Simulation summary

HSE06 predicts that the (001) surface of VO(PO4) [P4/n] (ending in O over V, from the bulk band edges) has an ionization potential of 9.66 eV.